Simulation summary

Task: estimate the DFT (r2SCAN) result for Fe substituting for Ni in ThNi2B2C [I4/mmm] (1 in 10).
Answer: substitution energy 0.79 eV

Q: What does DFT (r2SCAN) give for Na2KSbS4 [I-42m]?
A: The volume is 25.1 Å³ per atom.